Computed values

| Formula | Method | Remark | Thermochemical threshold at 0 K [eV] |
|---|---|---|---|
| gas-phase DEA reaction WHCl5 + e⁻ → WCl5 + H⁻ | ωB97M-V//ωB97X-D3(BJ) | not checked against measurements | 0.47 |
| gas-phase dissociative electron attachment e⁻ + Ta(tBu)Cl4 → TaCl4 + tBu⁻ | B2GP-PLYP-D3(BJ)//ωB97X-D3(BJ) | not checked against measurements | 2.23 |